r2SCAN+U predicts that Li4Ni3Co3Sn2O16 (Cm) has a formation energy from the elements of -1.51 eV atom⁻¹.
r²SCAN predicts that DyZn5 (P6/mmm) has a formation energy from the elements of -0.35 eV atom⁻¹.
r2SCAN+rVV10 gives Y5SnS5 (C2/m) a formation energy from the elements of -2.06 eV atom⁻¹.
r²SCAN predicts that BaSr2Au (R3m) has a formation energy from the elements of -0.43 eV atom⁻¹.